formula; system; method; height of Mo above the clean surface's top atoms [Å]; displacement of Mo from the lattice site [Å]; distance from Mo to the nearest Si [Å]; Bader charge of Mo [e]; largest displacement of a host atom [Å]
single Mo-for-Ti substitution 4.6 Å deep in the Si/Ti-terminated C54-TiSi2(131) slab; lattice parameters a < b < c; rev-vdW-DF2; -4.59; 0.01; 2.55; 0.14; 0.04